DFT results

Compound; System; Theory; Remark; Average ECN of Si; Average nearest-neighbor bond length of Si [angstrom]; Average Bader charge on the silicon atoms [e]; Bond-vector change averaged over bonds far from the dopants [angstrom]
a free-standing (-111) film of 6 cation layers cut from monoclinic (P21/c) Hf0.5Zr0.5O2; Hf and Zr in alternate planes, bare, doped with 1 Si for Hf per 44 Å² cell, dopants in the second cation layer; r2SCAN+rVV10; not checked against measurements; 3.9; 1.670; 3.19; 0.04